Q: What does ωB97X-D3(BJ) give for gaseous SiMe3Br (name: bromotrimethylsilane)?
A: The Hirshfeld atomic charge of Si is 0.37 e, the charge per CH3 ligand (Hirshfeld) is -0.07 e and the Hirshfeld atomic charge of Br is -0.16 e.